CaIn2Ir4Sn4, slab model of the (001) surface, thickness t ≈ 14 Å (ordered-cell indices), Ga substitution at the outermost Sn sites / DFT (r2SCAN) / density of states within about 0.2 eV of the Fermi level 0.361 states/eV per atom
RbBrF6 (rubidium hexafluorobromate(V)) (space group R-3m, No. 166) / SevenNet-l3i5 (machine-learned potential) / volume 17 Å³ per atom
Ca5GaGe2 (space group I4/mcm, No. 140), Si atom occupying a Ge lattice site, on 1 of 8 sublattice sites / DFT (r2SCAN) / lattice constant a 7.750 Å / lattice constant c 14.95 Å / mean distance from the doped site to its nearest neighbour 2.473 Å / change in volume per atom -0.137 %
Hg5ZnSeTe5 (space group P1, No. 1), neutral Hg vacancy (site 2 of 5), 36-atom cell, chemical potentials of the pure elements / optB88-vdW (remark: doubtful: it includes the strain energy of another functional's geometry) / defect formation energy 0.9 eV
chalcopyrite CdGeAs2 (space group I-42d), Sb substituting for Ge, 1 in 10 / rev-vdW-DF2 / substitution energy 0.9 eV
Ag5Se4(001) surface (space group I4/m, No. 87), slab thickness = 8.6 Å / DFT (PBEsol) / computed band gap 0.0 eV
La6Bi3SbTe2 (space group C2/m, No. 12), neutral La vacancy (next to 3 Bi and 3 Te), 36-atom cell, chemical potentials of the pure elements / PET-OMAD-S (machine-learned potential) / defect formation energy 2.4 eV
MnHfF6 (space group Fm-3m, No. 225), neutral Hf self-interstitial, calculated in a cell of 32 atoms / hybrid DFT (HSE06) / computed gap between filled and empty levels 1.480 eV / net spin moment of the cell 24 μB / largest spin moment on one atom 4.441 μB
Pt2AuZn7 (space group P3m1) / DFT-LDA / density of states within about 0.4 eV of the Fermi level 0.290 states/eV per atom
In2SnTeO8(010) surface (space group Cmmm, No. 65), slab thickness = 7.0 Å / DFT-LDA / electron affinity 6.5 eV
V4W3Cr (space group P4/mmm), (110) surface, 6.4 Å film / r2SCAN+rVV10 / density of states within about 0.2 eV of the Fermi level 1.040 states/eV per atom
Pd6Sb2P (space group P-62m) / DFT (r2SCAN) / energy of formation -0.4 eV per atom
Fe6CoSi (space group P4/mmm, No. 123), neutral Co vacancy, calculated in a cell of 32 atoms / DFT-LDA / density of states within about 0.4 eV of the Fermi level 0.988 states/eV per atom / spin polarisation near the Fermi level -17.02 % / net spin moment of the cell 56.57 μB / largest spin moment on one atom 2.332 μB
Hf3Nb3SnSi (space group R-3, No. 148) / BEEF-vdW (remark: doubtful: it includes the strain energy of another functional's geometry) / energy of formation -0.2 eV per atom
ordered Ba0.5Sr0.25Ca0.25(11-20) surface (space group R3m, No. 160), slab thickness = 8.3 Å / DFT (PBEsol) (remark: doubtful: the cells may differ in a second way, such as a distortion that only some of them made, so their differences needn't come from the stated change) / density of states within about 0.2 eV of the Fermi level 1.455 states/eV per atom
CrRu2 (space group C2/m, No. 12) / MACE-MPA-0 (machine-learned potential) / bulk modulus 260 GPa
ordered Mg0.4Cd0.4Hg0.2S0.2Se0.8 (space group Pm, No. 6) / hybrid DFT (HSE06) / onset of strong absorption (10 per μm) 2.816 eV / reflectance at 589 nm 20.94 % / refractive index at 589 nm 2.672 / extinction coefficient at 589 nm 0.186 / refractive index at 193 nm 2.455 / extinction coefficient at 193 nm 1.542
ordered HfPtS1.5Se2.5, Te atom occupying a S lattice site (site 1 of 3) in a sheet, on 1 of 9 sublattice sites / r2SCAN+D3(BJ)-ATM / electron affinity 5.0 eV
RbC (space group Pnma), (010) surface, 9.4 Å film / PET-OMAD-S (machine-learned potential) / surface energy 0.2 J/m²
SrSbAsO6 (space group P312), (11-20) surface, 10.2 Å film / hybrid DFT (HSE06) / surface energy 1.0 J/m²
MnRhNiAl (space group F-43m, No. 216) / DFT (PBEsol) / density of states within about 0.2 eV of the Fermi level 0.598 states/eV per atom / mean Fermi velocity 3.869 10⁵ m/s / spin polarisation near the Fermi level -23.99 % / elastic constant C11 184.4 GPa / elastic constant C12 192.2 GPa / elastic constant C44 120.8 GPa
IrPt(001) surface (space group I41/amd, No. 141), slab thickness = 7.8 Å / PET-MAD-S 1.6 (machine-learned potential) / surface energy 2.5 J/m²
LiO (lithium peroxide) (space group P-6m2, No. 187), (11-20) slab, slab thickness = 6.2 Å / hybrid DFT (HSE06) / ionization potential 4.7 eV
InSiTe3 (space group P-31m, No. 162) / HSE06+D3 / volume 31 Å³ per atom
ordered In0.5Ga1.5NAs (space group Cmm2, No. 35), neutral Ga vacancy (site 1 of 2), 32-atom cell, chemical potentials of the pure elements / DFT (PBEsol) / defect formation energy 1.1 eV
Nb2Ru (space group I4/mmm), neutral N interstitial, 27-atom cell / hybrid DFT (HSE06) / density of states within about 0.4 eV of the Fermi level 0.618 states/eV per atom
inverse Heusler Fe2CoGe, Ga atom occupying a Co lattice site, on 1 of 8 sublattice sites / rVV10 / density of states within about 0.4 eV of the Fermi level 0.635 states/eV per atom / spin polarisation near the Fermi level -7.86 % / net spin moment of the cell 39.52 μB / largest spin moment on one atom 2.609 μB
Bi2Ge3O9 (space group P63/m, No. 176), Ru atom occupying a Ge lattice site, on 1 of 6 sublattice sites / DFT (r2SCAN) (remark: doubtful: it includes the strain energy of another functional's geometry) / substitution energy 3.6 eV
TiNb3C2N2 (space group R3m, No. 160) / OFR2 / density of states within about 0.4 eV of the Fermi level 0.331 states/eV per atom
Cu2CdSnSTe3 (space group Cm, No. 8), Se atom occupying a Te lattice site (site 2 of 2), on 1 of 12 sublattice sites / HISS (remark: doubtful) / computed widest gap near the Fermi level 1.202 eV
LaPdAg2In4 (space group R-3m), neutral In vacancy (4-fold site), 32-atom cell, from the pure elements / DFT (r2SCAN) / defect formation energy 0.9 eV
LaPt(110) surface (space group Fm-3m, No. 225), slab thickness = 12.6 Å / sX-LDA / computed band gap 0.0 eV [experiment: bulk LaPt (Cmcm): band gap 0 eV (a metal, no gap)]